Calculated properties

1. La₂LuNbO₇ (Ama2, #40): HSE06 mean Lu–neighbor distance (4 nearest neighbors) 2.244 Å